{"formula": "I4_1/amd TiO2(101)/C222_1 BaNb2O6(010) interface", "xc": "r²SCAN+rVV10 with HSE06 band edges", "valence offset (film less substrate) [eV]": 0.274, "conduction offset (film less substrate) [eV]": -0.476}
{"formula": "Fm-3m LiCl(100) on C2/c SrSiO3(11-1)", "xc": "r²SCAN+rVV10 with HSE06 band edges", "valence offset (film less substrate) [eV]": 0.303, "conduction offset (film less substrate) [eV]": 1.74}